First-principles data

amorphous InGaZnO4 of low density (4.75 g/cm³), O atom (bonded to 1 In, 1 Ga and 1 Zn; 3.46 Å from the defect) at an O vacancy holding two H (charge +2; as one H on metal and a hydroxyl; the missing O was bonded to 1 In and 3 Zn; nearest metals Zn at 1.9 Å, In at 1.9 Å, Zn at 2.0 Å, Zn at 3.1 Å and Zn at 3.2 Å) | LAK on r²SCAN geometries (remark: such values missed their lab check; a learned potential made the glass) | ¹⁷O C_Q: 4.76 MHz